According to r²SCAN, intrinsic part, bands filled at 300 K, palladium selenide (Pd3Se2) (R32) has a collinear spin Hall conductivity from r2SCAN with spins parallel to the spin current of 116 ħ/e S/cm and a r2SCAN SHC of 221 ħ/e S/cm.
According to r²SCAN, intrinsic part, bands filled at 300 K, Sc4Sb3Se (Cmmm) has a collinear spin Hall conductivity from r2SCAN with spins parallel to the spin current of 5 ħ/e S/cm and a r2SCAN SHC of -20 ħ/e S/cm.